crystal & space group & case & theory & remark & result & lab value \\
\hline
ordered Sn0.2Ge0.8Te & R3m, rhombohedral & substitutional iodine impurity at the tellurium site (site 4 of 5), I doping level: 6.67% & rev-vdW-DF2 & - & lattice constant a 4.257 Å; lattice constant c 54.77 Å; mean distance from the doped site to its 6 nearest neighbours 3.246 Å; change in volume per atom -0.062 % & - \\
Ta2Si(101) surface & I4/mcm, tetragonal & 3.9 Å thick & PBEsol & - & density of states within about 0.2 eV of the Fermi level 0.861 states/eV per atom & - \\
TaSiC2 & R3m, rhombohedral & substitutional arsenic impurity at the carbon site (next to 3 Si and 1 Ta), site fraction 1/14 & PBEsol & - & density of states within about 0.4 eV of the Fermi level 0.316 states/eV per atom & - \\
VWN2 & Imm2 & (100) surface, 4.2 Å film & r²SCAN & - & work function 4.12 eV & - \\
CsCaCl3 & Cmmm, orthorhombic & neutral cesium monovacancy, -1.5% biaxial epitaxial strain on (110) (ordered-phase indexing), 30-atom simulation cell, elemental phases as reference & PBE+D3(BJ) & doubtful: it includes the strain energy of another functional's geometry & defect formation energy 5.95 eV & - \\
LaIrIn5 & P4/mmm, tetragonal & neutral iridium-on-indium antisite defect (11-fold site), supercell of 28 atoms & PBE & - & mean outward shift of the defect site's first shell of neighbours -0.140 Å; largest shift of a host atom 0.551 Å & - \\
TaW(010) surface & Cmmm, orthorhombic & 9.1 Å thick & PBEsol & - & density of states within about 0.2 eV of the Fermi level 0.773 states/eV per atom & - \\
wurtzite CdTe(10-10) surface & - & 11.9 Å thick & HSE06@PBE & - & electron affinity 3.71 eV & CdTe (zinc blende, F-43m): electron affinity = 4.28 eV (300 K) \\
Sr3AlN3 & P63/m, hexagonal & - & B3LYP & - & theoretical band gap 1.93 eV & - \\
GaAs & I-4m2 & Te substituting for As, under -3% of biaxial strain in the (001) plane, 1 in 16 & optB86b-vdW & doubtful: it includes the strain energy of another functional's geometry & substitution energy 1.16 eV & - \\
Zr3NbC4 & R-3m, rhombohedral & neutral carbon monovacancy (next to 3 Nb and 3 Zr), 32-atom supercell, referenced to the pure elements & PBEsol & - & defect formation energy 1.01 eV & - \\
tetragonal scheelite BiVO4(001) surface & I41/a, tetragonal & 8.7 Å thick & PBE+U & - & electron affinity 4.83 eV & - \\
TiMoN & P3m1, trigonal & - & PBEsol & - & theoretical band gap 0.00 eV & - \\
Co3GaSnS2 & R-3m, rhombohedral & substitutional aluminum impurity at the gallium site, site fraction 1/4 & SevenNet-l3i5+D3(BJ) (machine-learned potential) & - & substitution energy -0.44 eV & - \\
PtNiSi2 & Pmn21 & (100) surface, 5.3 Å film & PBE & - & surface energy 1.53 J/m2 & - \\
ordered Sn0.25Si0.75 & P3m1, trigonal & - & PW91 & - & density of states within about 0.4 eV of the Fermi level 0.080 states/eV per atom & - \\